Simulation summary

Within vdW-DF-C09, Ag1 Al2 I1 S3 (Cm) is found to have a mean electron effective mass of 0.24 electron masses.

Within PET-OMat-S+D3(BJ) (machine-learned potential), Cd3Zn3SSe5 (P3m1) is found to have a shear modulus (Hill average) of 18.80 GPa, a Young's modulus (Hill average) of 50.68 GPa, an elastic constant C11 of 77.98 GPa, an elastic constant C12 of 43.38 GPa, an elastic constant C13 of 38.51 GPa and an elastic constant C33 of 105.7 GPa.

Within MACE-MPA-0 (machine-learned potential), quaternary Heusler CrFeCoGe (F-43m) is found to have a formation energy of -0.05 eV per atom.

Ba1 O6 P1 W1 (P312) was studied in DFT (r2SCAN), where its formation energy equals -2.45 eV per atom.

Within hybrid DFT (HSE06), Cd2 S1 Te1 (R3m) (ordered R3m structure with 38% unlike-atom pairs) is found to have a volume of 30.2 Å³ per atom.

Within PET-OMat-S (machine-learned potential), Ba2 In4 Ir1 Pt1 (Amm2) is found to have a bulk modulus of 47 GPa.

Within DFT (LDA), As1 Pb1 Pd5 (P4/mmm) (-1.6% isotropic strain within the (001) plane) is found to have a mean in-plane stress, positive in tension of -3.736 GPa.

Within PET-OMat-S (machine-learned potential), Al1 Cu9 Ir1 Ni1 (P3m1) (remark: without LO-TO splitting) is found to have a highest zone-center phonon frequency of 290 cm⁻¹.

Within DFT (r2SCAN), MoRu3Ni2 (Amm2) (+2% uniaxial strain along [100], other dimensions held) is found to have a mean distance to the nearest neighbour of 2.599 Å, a shortest distance from Mo to its first shell of neighbours of 2.570 Å and a longest distance from Mo to its first shell of neighbours of 2.736 Å.

Al1 Cu6 Zr1 (P4/mmm) was studied in DFT (r2SCAN), where its density equals 7.763 g/cm³, its mean distance to the nearest neighbour equals 2.566 Å, its lattice constant a equals 3.995 Å, its lattice constant c equals 6.694 Å and its mean distance from the Cu site to its 12 nearest neighbours equals 2.680 Å.

Within DFT (LDA), S1 Se5 Sn1 Zr2 (P3m1) (remark: doubtful: the gap is so narrow that the bands may be inverted) is found to have a hole mass (harmonic mean over directions) of 0.260 m_e.

Ba2Fe2OSe2F2 (I4/mmm) was studied in DFT (PBEsol), where its density of states within about 0.2 eV of the Fermi level equals 0.397 states/eV per atom, its spin polarisation near the Fermi level equals -55.32 %, its shear modulus (Hill average) equals 34.56 GPa, its Young's modulus (Hill average) equals 88.74 GPa, its elastic constant C11 equals 124.1 GPa and its elastic constant C12 equals 67.55 GPa.